Simulation summary

[r2SCAN meta-GGA] monoclinic P8PdW (space group P2/c): energy of formation = -0.20 eV per atom
[r2SCAN meta-GGA] Li4CaBi2 (space group R-3m): density = 4.96 g/cm³, energy above competing phases = 9 meV/atom, cohesive energy = 2.62 eV/atom
[r2SCAN meta-GGA] tetragonal Ru2Si2Sr (space group I4/mmm): lowest plasma frequency of any direction = 2.64 eV, highest plasma frequency of any direction = 3.11 eV, root-mean-square Fermi velocity = 4.16 10⁵ m/s, resistivity times mean free path = 25.4 10⁻¹⁶ Ω m², resistivity times mean free path, along the best axis = 22.9 10⁻¹⁶ Ω m², resistivity times mean free path, along the worst axis = 32.9 10⁻¹⁶ Ω m²
[HSE06 hybrid DFT] hexagonal LiSbSr (space group P6_3/mmc): calculated band gap = 1.33 eV
[r2SCAN meta-GGA] OZn, gap: G0W0, wavelength: 589, thickness: 500: calculated Kane energy of the transition across the least direct gap = 3.18 eV
[r2SCAN+D4] rhombohedral Bi3LuO6 (space group R3): volume = 15.4 Å³ per atom
[DFT (PBEsol)] hexagonal Ca2Cu2K (space group P-6m2): energy of formation = -0.04 eV per atom
[r2SCAN+rVV10] Ba2CaTeO6 (space group Fm-3m): energy of formation = -2.71 eV per atom
[anisotropic Eliashberg theory in r2SCAN] hexagonal CdCuSc (space group P-62m): superconducting temperature by anisotropic Eliashberg theory in r2SCAN = 0.7 K
[r2SCAN+rVV10] trigonal F6In2Si (space group P-3m1): energy of formation = -2.76 eV per atom
[r2SCAN+rVV10] orthorhombic Ag3ITe (space group Pmn2_1): density = 6.82 g/cm³, cohesive energy = 2.81 eV/atom
[r2SCAN meta-GGA] tetragonal NbTcZr (space group I4mm): volume = 17.9 Å³ per atom
[DFT (PBEsol)] cubic AsRuTa (space group F-43m): net moment = 0.00 μB per atom
[a learned potential, harmonic, on a structure that the potential relaxed and DFT didn't] CaMg4Sn2Ge (space group P4/mmm), element: Ca: lowest optical phonon at Γ (negative if imaginary) by a learned potential = 28 cm⁻¹, highest phonon at Γ without the LO shift by a learned potential = 280 cm⁻¹, lowest phonon among the waves that double the cell (negative if imaginary) by a learned potential = -10 cm⁻¹, most imaginary phonon (negative, or 0 if there is none) by a learned potential = -10 cm⁻¹, top of the phonon spectrum by a learned potential = 291 cm⁻¹
[r2SCAN meta-GGA] Li2AuP (space group P63/mmc): net moment = 0.00 μB per atom
[anisotropic Eliashberg theory in PBEsol] hexagonal BaPd (space group P6_3/mmc): superconducting temperature by anisotropic Eliashberg theory = 0.0 K
[r2SCAN meta-GGA] B2 FeCo (space group Pm-3m): density = 8.34 g/cm³, energy above competing phases = -21 meV/atom, cohesive energy = 4.91 eV/atom, states at Fermi level = 0.32 per eV per atom [experiment: density 8.2 g/cm³ (wairauite)]
[r2SCAN meta-GGA] orthorhombic Al3B8W (space group Fmmm): energy of formation = -0.07 eV per atom
[r2SCAN meta-GGA] YRuSi (space group Pnma): spin polarisation of the current, negative for the minority spin = 0.0 %, lowest plasma frequency of any direction = 2.02 eV, highest plasma frequency of any direction = 3.80 eV, resistivity times mean free path = 16.9 10⁻¹⁶ Ω m², resistivity times mean free path, along the best axis = 11.5 10⁻¹⁶ Ω m², resistivity times mean free path, along the worst axis = 30.6 10⁻¹⁶ Ω m²
[r2SCAN+rVV10] orthorhombic AlBCs2S4 (space group Pmmn): net moment = 0.00 μB per atom
[HSE06 hybrid DFT] trigonal PbTe5Zn4 (space group P3m1): calculated least direct gap = 1.86 eV
[DFT (PBEsol)] Na2Sr2Hg (space group I4/mmm): net moment = 0.00 μB per atom
[full matrix elements in PBEsol, on HSE06's bands] spinel Cd2O4Si, carriers: electrons: electron mobility from full matrix elements = 160 cm²/(V s)
[r2SCAN+rVV10] orthorhombic As2S3 (space group Pna2_1): calculated least direct gap = 2.20 eV [experiment: As2S3 (phase not stated): smallest direct gap 2.8 eV (single crystal, absorption)]